Simulation summary

(ClO2)BF4 (Cc) by r2SCAN+rVV10 -> bulk over shear modulus 1.68, longitudinal sound speed 3.66 km/s, transverse sound speed 2.11 km/s, mean sound speed 2.34 km/s, Debye temperature 301 K, minimum lattice thermal conductivity 0.82 W/(m K)
CsLiNpSe3 (Cmcm) by r2SCAN+rVV10 shifted to the HSE06 gap -> refractive index at long wavelengths 2.31, electronic permittivity 5.35, refractive index at 589 nm 2.61, birefringence at long wavelengths 0.255, birefringence at 589 nm 0.496, onset of direct absorption at 1 per μm 2.15 eV
double perovskite NiMnIn2O6 by r2SCAN+U shifted to the HSE06 gap -> refractive index at 589 nm (at 9° from c) 2.49, refractive index at 589 nm (nearly perpendicular to the bc plane) 2.53, refractive index at 589 nm (along b) 2.55
La4SnAsTe2 (P2/m) by r2SCAN+rVV10 -> elastic constant (C46) 20.6 GPa
Cs2CaInSb2 (Ibam, No. 72) by r2SCAN+rVV10 -> nearest neighbours (In–Sb) 3.10 Å, nearest neighbours (Ca–Sb) 3.14 Å, nearest neighbours (Cs–Sb) 3.82 Å
YPd9Ga2 (P4/mmm, No. 123) by r2SCAN meta-GGA -> mean Bader charge (Y) 1.73 e, mean Bader charge (Pd) -0.34 e, mean Bader charge (Ga) 0.68 e
K2PaCl6 (C2/m, No. 12) by r2SCAN+rVV10 -> mean electron mass 14.00 electron masses
HfPdAl (P-62m, No. 189) by r2SCAN meta-GGA -> electrons per atom (filled shells, Hf 5d) 2.9, band centre from the Fermi level (filled shells, Hf 5d) -2.67 eV, electrons per atom (filled shells, Pd 4d) 9.2, band centre from the Fermi level (filled shells, Pd 4d) -4.39 eV, electrons per atom (filled shells, Al 3p) 2.4, band centre from the Fermi level (filled shells, Al 3p) -3.12 eV